{"compound": "free-standing (110) slab of tetragonal (P42/nmc) Hf0.5Zr0.5O2 with 6 cation layers", "system": "Miller indices referred to a 3.6 × 3.6 × 5.2 Å cell, alternating Hf and Zr planes, 2 O adsorbed as peroxide per 26 Å² cell on each surface", "method": "PBEsol on r2SCAN+rVV10 geometries", "remark": "not checked against measurements; it may have no barrier to the lower form; only metastable", "surface energy σ (mean of both faces, relative to the crystal and free O2 at 0 K) [J m-2]": 1.67}